Computed values

Within r²SCAN, Mn8Ni9Al18Bi(111) surface (space group C2/m, monoclinic) is found to have a WF of 4.29 eV.
Within LDA, the (21-32) surface of CaGa5 (space group P6/mmm) is found to have a WF of 4.15 eV.
Within r²SCAN, GdRu2B2(101) surface (space group Fddd, orthorhombic) is found to have a WF of 3.85 eV.
Within r²SCAN, Sr2Bi(101) surface (space group I4/mmm, tetragonal) is found to have a WF of 2.27 eV.
Within r2SCAN+rVV10, BiIn3Te2(211) surface (space group I4/mmm, tetragonal) is found to have a WF of 4.43 eV.
Ni8GeSi7(010) surface (space group P-1, triclinic) (non-spin-polarized) was studied in r²SCAN, where its WF equals 4.79 eV.
Within r²SCAN, Au7CdAl2(110) surface (space group I4/mmm, tetragonal) is found to have a WF of 4.59 eV.
Within r²SCAN, the (01-18) surface of Hf3Ru4In (space group R-3m) is found to have a WF of 4.39 eV.
Within r²SCAN, Nb3Ru5B2(311) surface (space group P4/mbm, tetragonal) is found to have a WF of 4.39 eV.
Hf2Ir(001) surface (space group Pnma, orthorhombic) was studied in r²SCAN, where its WF equals 3.54 eV.
Within r²SCAN, HfMoTc(103) surface (space group Imma, orthorhombic) is found to have a WF of 4.10 eV.
Within r2SCAN+rVV10, Zr4GeTe5(100) surface (space group C2/m, monoclinic) is found to have a WF of 4.62 eV.
Within r²SCAN, the (221) surface of A15 Nb3Sn (space group Pm-3n) is found to have a WF of 3.92 eV.
Within r²SCAN, Ca4Ir6O19(100) surface (space group I23, cubic) is found to have a WF of 5.28 eV.
ZrTi2S(111) surface (space group P42/n, tetragonal) was studied in r²SCAN, where its WF equals 3.45 eV.
Within r2SCAN+rVV10, the (10-10) surface of SrPd3Cu2 (space group P6/mmm) is found to have a WF of 2.89 eV.
KCaPt6B2(10-12) surface (space group P6/mmm, hexagonal) was studied in r2SCAN+rVV10, where its WF equals 3.14 eV.
ruthenium diboride(110) surface (space group Pmmn, orthorhombic) was studied in GGA-PBEsol, where its WF equals 5.39 eV.
La3IrPt(100) surface (space group C2/m, monoclinic) was studied in r²SCAN, where its WF equals 2.64 eV.
Within r²SCAN, the (321) surface of ZrSb2 (space group Pnnm) is found to have a WF of 4.24 eV.
Within r²SCAN, the (001) surface of Th2FeAl4Ge2 (space group I4/mmm) is found to have a WF of 2.65 eV.
Within r2SCAN+rVV10, the (102) surface of LaIr2As2 (space group P4/nmm) is found to have a WF of 4.16 eV.
Within r2SCAN+rVV10, NpSe3(001) surface (space group P21/m, monoclinic) is found to have a WF of 5.45 eV.
V5Si4(111) surface (space group Pnma, orthorhombic) was studied in r²SCAN, where its WF equals 4.33 eV.